Computed values

DFT-r2SCAN gives the W–vacancy pair moving on the Ti sublattice in alpha-titanium (path: the lowest for long-range travel within one plane) (remark: a rival form or path lies close; the same calculation in PBEsol missed its lab check) a migration volume (positive if pressure raises the barrier) of -2.0 Å3, a biaxial strain sensitivity of the activation energy for migration, (001) plane, tension positive of -32 meV/%, a lower limit over orientations of the slope of hopping barrier versus tensile strain, uniaxial loading along [100] of -66 meV/% and a (∂E_m/∂ε)_max over orientations, uniaxial stress along [100], tension positive of 60 meV/%.

DFT-PBEsol gives the Pd–vacancy pair moving on the Al sublattice in aluminum in Fm-3m (path: the lowest for long-range travel) (remark: a rival form or path lies close; this method missed its lab check) a migration volume (positive if pressure raises the barrier) of 5.2 Å3, a dE_m/dε for in-plane biaxial strain, (111) plane (ε > 0 in tension, min. over orientations) of -51 meV/%, a biaxial strain sensitivity of the activation energy for migration, (111) plane, tension positive, signed maximum over orientations of -9 meV/%, a lower limit over orientations of the slope of hopping barrier versus tensile strain, uniaxial loading along [100] of -43 meV/% and a (∂E_m/∂ε)_max over orientations, uniaxial stress along [100], tension positive of 10 meV/%.

DFT-HSE06 predicts that the Ga–vacancy pair moving on the Al sublattice in wurtzite aluminum nitride (path: the lowest for long-range travel within one plane, charge -3) (remark: a rival form or path lies close; not checked against measurements) has a migration volume (positive if pressure raises the barrier) of -2.8 Å3, a biaxial strain sensitivity of the activation energy for migration, (001) plane, tension positive of 121 meV/%, a lower limit over orientations of the slope of hopping barrier versus tensile strain, uniaxial loading along [100] of -12 meV/% and a (∂E_m/∂ε)_max over orientations, uniaxial stress along [100], tension positive of 150 meV/%.

DFT-r2SCAN gives interstitial Zn (Zn_i) diffusion in 4H-silicon carbide (path: the lowest for long-range travel within one plane, charge 0) (remark: a rival form or path lies close; not checked against measurements) a migration volume (positive if pressure raises the barrier) of -0.1 Å3, a biaxial strain sensitivity of the activation energy for migration, (001) plane, tension positive of 76 meV/%, a lower limit over orientations of the slope of hopping barrier versus tensile strain, uniaxial loading along [100] of 20 meV/% and a (∂E_m/∂ε)_max over orientations, uniaxial stress along [100], tension positive of 52 meV/%.

DFT-r2SCAN gives interstitial Co (Co_i) diffusion in zinc-blende boron nitride (path: the lowest for long-range travel, charge 0) (remark: a rival form or path lies close; not checked against measurements) a migration volume (positive if pressure raises the barrier) of -1.0 Å3, a dE_m/dε for in-plane biaxial strain, (001) plane (ε > 0 in tension, min. over orientations) of 15 meV/%, a biaxial strain sensitivity of the activation energy for migration, (001) plane, tension positive, signed maximum over orientations of 80 meV/%, a lower limit over orientations of the slope of hopping barrier versus tensile strain, uniaxial loading along [110] of -105 meV/% and a (∂E_m/∂ε)_max over orientations, uniaxial stress along [110], tension positive of 186 meV/%.

DFT-r2SCAN gives interstitial Ti (Ti_i) diffusion in cubic diamond (carbon) (path: the lowest for long-range travel, charge 0) (remark: this method missed its lab check) a migration volume (positive if pressure raises the barrier) of 0.1 Å3, a biaxial strain sensitivity of the activation energy for migration, (001) plane, tension positive of -6 meV/%, a lower limit over orientations of the slope of hopping barrier versus tensile strain, uniaxial loading along [110] of -259 meV/% and a (∂E_m/∂ε)_max over orientations, uniaxial stress along [110], tension positive of 253 meV/%.

DFT-HSE06 gives interstitial Pd (Pd_i) diffusion in HZO in Pc (an ordered alloy, path: the lowest for long-range travel along one line, charge 0) (remark: a rival form or path lies close; not checked against measurements) a migration volume (positive if pressure raises the barrier) of 4.0 Å3, a biaxial strain sensitivity of the activation energy for migration, (001) plane, tension positive of -167 meV/% and a change in migration barrier per unit tensile strain, uniaxial stress along [100] of -74 meV/%.

DFT-PBEsol predicts that Ru migration by the interstitial mechanism in alpha-Al2O3 in R-3c (path: the lowest for long-range travel within one plane, charge +1) (remark: a rival form or path lies close; not checked against measurements) has a migration volume (positive if pressure raises the barrier) of 3.5 Å3.

DFT-r2SCAN predicts that interstitial As (As_i) diffusion in hexagonal gallium(III) nitride (path: the lowest for long-range travel within one plane, charge +3) (remark: a rival form or path lies close; not checked against measurements) has a migration volume (positive if pressure raises the barrier) of 0.5 Å3, a biaxial strain sensitivity of the activation energy for migration, (001) plane, tension positive of -193 meV/%, a lower limit over orientations of the slope of hopping barrier versus tensile strain, uniaxial loading along [100] of -127 meV/% and a (∂E_m/∂ε)_max over orientations, uniaxial stress along [100], tension positive of -26 meV/%.

RPBE gives interstitial B (B_i) diffusion in face-centered cubic metallic rhodium (path: the lowest for long-range travel) (remark: the same calculation in PBEsol missed its lab check) a migration volume (positive if pressure raises the barrier) of 3.5 Å3, a dE_m/dε for in-plane biaxial strain, (111) plane (ε > 0 in tension, min. over orientations) of -162 meV/%, a biaxial strain sensitivity of the activation energy for migration, (111) plane, tension positive, signed maximum over orientations of -49 meV/% and a change in migration barrier per unit tensile strain, uniaxial stress along [100] of -21 meV/%.

DFT-r2SCAN predicts that the W–vacancy pair moving on the Au sublattice in gold in Fm-3m (path: the lowest for long-range travel) (remark: the same calculation in PBEsol missed its lab check) has a migration volume (positive if pressure raises the barrier) of 4.5 Å3, a dE_m/dε for in-plane biaxial strain, (111) plane (ε > 0 in tension, min. over orientations) of -31 meV/%, a biaxial strain sensitivity of the activation energy for migration, (111) plane, tension positive, signed maximum over orientations of -16 meV/%, a lower limit over orientations of the slope of hopping barrier versus tensile strain, uniaxial loading along [100] of -70 meV/% and a (∂E_m/∂ε)_max over orientations, uniaxial stress along [100], tension positive of 31 meV/%.

DFT-PBEsol gives Sn migration by the interstitial mechanism in zinc-blende InP in F-43m (path: the lowest for long-range travel, charge +2) (remark: a rival form or path lies close; the same calculation in r2SCAN missed its lab check) a migration volume (positive if pressure raises the barrier) of -2.7 Å3, a dE_m/dε for in-plane biaxial strain, (001) plane (ε > 0 in tension, min. over orientations) of -30 meV/%, a biaxial strain sensitivity of the activation energy for migration, (001) plane, tension positive, signed maximum over orientations of 50 meV/%, a lower limit over orientations of the slope of hopping barrier versus tensile strain, uniaxial loading along [110] of -62 meV/% and a (∂E_m/∂ε)_max over orientations, uniaxial stress along [110], tension positive of 65 meV/%.